Computed values

Crystal & Case & Functional & Remark & Result \\
\hline
strained Al$_{0.25}$Ga$_{0.75}$As/GaAs(001) heterojunction with pseudomorphic Al$_{0.25}$Ga$_{0.75}$As & interface no. 1 & HISS & the alloy is an ordered stand-in; not checked against measurements & conduction band offset (CBM of Al0.25Ga0.75As less that of GaAs) 0.18 eV \\
a stack of pseudomorphic Ge on Si(001) & interface 1 & TASK & not checked against measurements & conduction band offset (CBM of Si less that of Ge) -0.49 eV \\
stack of pseudomorphic Si0.5Ge0.5 on Si(001) & interface no. 1 & HISS & not checked against measurements & conduction band offset (CBM of Si less that of Si0.5Ge0.5) -0.12 eV \\
ML MoS$_2$ atop polar ML α-In$_2$Se$_3$ & √7×√7 on 2×2 cells, rotated by 19°, the polar layer strained to fit, the polar layer's dipole towards MoS2, which lies on its fourfold side & optB86b-vdW & not checked against measurements & CBO (MoS$_2$ CBM minus polar-layer CBM) 0.370 eV; lowest conduction-band energy of MoS$_2$ referred to the vacuum on the polar-layer side of the heterostructure -5.422 eV \\
strained Al$_{0.5}$Ga$_{0.5}$N/GaN(0001) heterojunction with pseudomorphic Al$_{0.5}$Ga$_{0.5}$N & heterointerface 2, N-polar GaN(000$\bar{1}$)/Al$_{0.5}$Ga$_{0.5}$N & HSE06 & the alloy is an ordered stand-in; not checked against measurements & conduction band offset (CBM of Al0.5Ga0.5N less that of GaN) 0.59 eV \\
InSe(1L)/Al$_2$Te$_3$(1L) stack (polar Al$_2$Te$_3$, α-In$_2$Se$_3$ prototype) & cells: 1×1 on 1×1, strained to fit: polar layer, polar-layer dipole: away from InSe, contact side: sixfold (CN = 6) & rev-vdW-DF2 with spin-orbit coupling & not checked against measurements & CBO (InSe CBM minus polar-layer CBM) 0.227 eV; lowest conduction-band energy of InSe referred to the vacuum on the polar-layer side of the heterostructure -3.314 eV \\